- PdF2 [Pa-3]: DFT (r2SCAN) magnetic moment per atom 0.0 μB per atom
- ZrTi2GeN [Cmcm, #63]: DFT (PBEsol) heat of formation -1.2 eV per atom